First-principles data

- La₂S₂Se in No. 71: DFT-LDA V/N 32 Å3/atom
- Al₃P₂As in No. 31: PET-OMAD-S (machine-learned potential) Debye temperature derived from elastic moduli 451.1 K
- Ti2AlC in R-3m: r2SCAN meta-GGA intrinsic resistivity at 300 K 14 μΩ-cm [experiment: Ti2AlC (P63/mmc): resistivity = 23 μΩ cm (300 K)]
- LiCd₂GaS₄ in No. 121: PET-OMat-S (machine-learned potential) formation energy from the elements -0.8 eV per atom
- K₂Mg₂SbBi in No. 99: HSE06 hybrid DFT theoretical bandgap energy 1.4 eV
- LiLa2CuO2Se2 in P-4m2: DFT (PBEsol) lowest zone-centre optic mode frequency (negative when imaginary) 69.31 cm^-1, average electronic part of the relative permittivity 7.084, n_avg (long-wavelength limit, mean over directions) 2.662, birefringence (ne − no) -0.146
- NaLiCdO2 in C2/m: r²SCAN+D4 average electronic part of the relative permittivity 3.774, n_avg (long-wavelength limit, mean over directions) 1.943
- SrAgBi in No. 186, on the lattice of CaAgBi: r2SCAN meta-GGA lowest zone-centre optic mode frequency (negative when imaginary) 63.15 cm^-1
- ScGeSbTe4 in R3m: rVV10 (remark: without LO-TO splitting) top zone-centre optical mode 223 cm^-1
- ScCuSSe in No. 156: rSCAN (remark: doubtful: it includes the strain energy of another functional's geometry) formation energy from the elements -1.4 eV per atom
- Rb₂In₂PbSn in No. 99, +1.8% shear strain between [001] and [110]: WC (remark: doubtful) electronic density of states near the Fermi level (within about 0.2 eV) 0.221 states/eV per atom
- LaIr₂Ga₂ in No. 139: r²SCAN+SOC formation energy from the elements -0.8 eV per atom
- NbWSSe3 in P3m1: SOGGA (remark: doubtful: it includes the strain energy of another functional's geometry) formation energy from the elements -0.8 eV per atom
- Zr₄LiZn₃ in No. 123: r²SCAN+SOC formation energy from the elements -0.2 eV per atom
- SiC in No. 136, -1% uniaxial strain along [100]: r2SCAN meta-GGA theoretical minimum direct band gap 3.220 eV [experiment: unstrained SiC (3C, F-43m): smallest direct gap = 6.0 eV (298 K)]
- KLi₂P in No. 166: DFT (PBEsol) V/N 22 Å3/atom